## low-density SiO2 glass, one Ar atom, bottleneck geometry for a single cell: centre to nearest atom of the empty glass 2.87 Å, ring composition 10 Si and 10 O, shortest guest–glass separation Ar···O 2.97 Å
r²SCAN on r²SCAN+rVV10 geometries results
remark: not checked against measurements; the glass is a bond-switching model; the top is approximate, as no saddle converged
ETS − E_gas for permeation (TS: highest point of the easiest path through the glass, gas: free-gas reference state): 0.11 eV
migration barrier from the lowest-energy site to the highest saddle point on the most favorable path through the glass: 0.18 eV